| Crystal | Symmetry | Method | Shear modulus [GPa] | Modulus of elasticity [GPa] |
|---|---|---|---|---|
| AgPbI3 | P21/m | r2SCAN+rVV10 | 6 | 15 |
| Co₂SiSe₃ | P2₁, no. 4 | r2SCAN+rVV10 | 99 | 238 |
| NiMnF₆ (nickel manganese fluoride) | R3̄, no. 148 | DFT-r2SCAN | 41 | 92 |
| Gd₂NH₂ | P3̄m1, no. 164 | DFT-r2SCAN | 69 | 172 |
| MgSO4·H2O | C2/c | DFT-r2SCAN | 33 | 83 |
| NiCu₃Sb₂ (nickel copper antimonide) | P4̄m2, no. 115 | DFT-r2SCAN | 42 | 112 |
| GdScB₄ (gadolinium scandium boride) | P6/mmm, no. 191 | DFT-r2SCAN | 166 | 379 |
| intermetallic LiTa₂WAu₂ | C2/m, no. 12 | DFT-r2SCAN | 41 | 114 |